Simulation summary

At the r²SCAN level, tetragonal FeNiIr4Ga2 (P4/mmm, #123) shows a reflectance (450 nm) of 58 %, a reflectance (550 nm) of 55 %, a reflectance (633 nm) of 56 % and a reflectance (650 nm) of 56 %.

At the r²SCAN level, monoclinic MgZr2Se4 (P2/m, #10) shows a reflectance (450 nm) of 23 %, a reflectance (550 nm) of 34 %, a reflectance (633 nm) of 24 % and a reflectance (650 nm) of 21 %.

At the r²SCAN level, Y2ZrRu (Imm2) shows a reflectance (450 nm) of 50 %, a reflectance (550 nm) of 51 %, a reflectance (633 nm) of 52 % and a reflectance (650 nm) of 53 %.

At the r²SCAN level, orthorhombic LaMg4Cu2 (Cmmm, #65) shows a reflectance (450 nm) of 56 %, a reflectance (550 nm) of 71 %, a reflectance (633 nm) of 72 % and a reflectance (650 nm) of 72 %.

At the r²SCAN level, MgAg4Sn (Cmmm) shows a reflectance (450 nm) of 67 %, a reflectance (550 nm) of 67 %, a reflectance (633 nm) of 67 % and a reflectance (650 nm) of 68 %.

According to r²SCAN, WMo2 (I4/mmm) has a reflectance (450 nm) of 59 %, a reflectance (550 nm) of 57 %, a reflectance (633 nm) of 58 % and a reflectance (650 nm) of 58 %.

According to r²SCAN, MgPd6Sb2 (P-62m) has a reflectance (450 nm) of 49 %, a reflectance (550 nm) of 56 %, a reflectance (633 nm) of 64 % and a reflectance (650 nm) of 65 %.

At the r²SCAN level, tetragonal Sr2Pd3AlGe4 (P-4m2, #115) shows a reflectance (450 nm) of 33 %, a reflectance (550 nm) of 52 %, a reflectance (633 nm) of 57 % and a reflectance (650 nm) of 59 %.